{"formula": "diffusion of the interstitial H along the coincidence interface of Si-terminated CoSi2(111) with Ta-terminated WC-type TaN(0001)", "case": "7:12 coincidence cell, rotation angle 10.9°, TaN strained by -2.2% and -2.2%", "xc": "DFT-r2SCAN", "remark": "this method missed its lab check; an idealized interface", "E_m along [-101] [eV]": 1.10, "E_m along [1-21] [eV]": 1.10, "lowest-direction migration energy relative to bulk [eV]": 0.89, "migration barrier in the easiest direction minus the bulk's, plus the segregation energy [eV]": -0.37}
{"formula": "titanium disilicide", "sg": "Cmcm", "case": "vacancy-mediated migration of bismuth, Si-site substitution plus Si vacancy, a < c < b cell convention", "xc": "optB86b-vdW on r2SCAN geometries", "remark": "not checked against measurements; activation energies built on it missed their lab check", "in-plane migration barrier, (010) plane [eV]": 1.17, "upper bound on the 3D migration barrier [eV]": 2.76, "highest transition-state energy among the impurity hops, referenced to the ground-state impurity–vacancy complex [eV]": 0.40}
{"formula": "dipalladium silicide", "sg": "P-62m", "case": "Niᵢ diffusion", "xc": "optB86b-vdW on r2SCAN geometries", "remark": "not checked against measurements; the whole cell distorts, so it may depend on the cell's size", "in-plane migration barrier, (001) plane [eV]": 1.72, "E_m (3D) [eV]": 2.76, "solution energy at the highest saddle point, relative to bulk Ni [eV]": 2.22}
{"formula": "vanadium aluminium carbide", "sg": "P6₃/mmc", "case": "Taᵢ diffusion", "xc": "RPBE on r2SCAN geometries", "remark": "not checked against measurements", "in-plane migration barrier, (001) plane [eV]": 1.63, "upper bound on the 3D migration barrier [eV]": 5.17, "solution energy at the highest saddle point, relative to bulk Ta [eV]": 5.60}
{"formula": "niobium(III) nitride", "sg": "P-6m2", "case": "Niᵢ diffusion", "xc": "PBEsol on r2SCAN geometries", "remark": "not checked against measurements", "in-plane migration barrier, (001) plane [eV]": 3.89, "upper bound on the 3D migration barrier [eV]": 4.11, "solution energy at the highest saddle point, relative to bulk Ni [eV]": 9.65}
{"formula": "OsAl", "sg": "Pm-3m", "case": "vacancy-mediated migration of iridium, substitutional on the Al site, paired with V_Al", "xc": "optB86b-vdW on r2SCAN geometries", "remark": "not checked against measurements; an upper bound; activation energies built on it missed their lab check", "E_m (3D) [eV]": 4.43, "highest transition-state energy among the impurity hops, referenced to the ground-state impurity–vacancy complex [eV]": 2.39}
{"formula": "titanium carbosilicide", "sg": "P6₃/mmc", "case": "Taᵢ diffusion", "xc": "PBEsol on r2SCAN geometries", "remark": "not checked against measurements", "in-plane migration barrier, (001) plane [eV]": 0.72, "solution energy at the highest saddle point, relative to bulk Ta [eV]": 3.19, "E_int − E_min, with E_int for the true interstitial and E_min for the lowest-energy form, on a host site [eV]": 0.45, "activation energy for migration as a true interstitial, with no stop on a host atom's site [eV]": 0.91}
{"formula": "iridium monosilicide", "sg": "Pnma", "case": "vacancy-mediated migration of gold, replacing silicon, paired with a silicon vacancy, b the shortest and c the longest axis", "xc": "DFT-r2SCAN", "remark": "not checked against measurements; activation energies built on it missed their lab check", "E_m along [010] [eV]": 1.07, "upper bound on the 3D migration barrier [eV]": 2.17, "highest transition-state energy among the impurity hops, referenced to the ground-state impurity–vacancy complex [eV]": 0.35}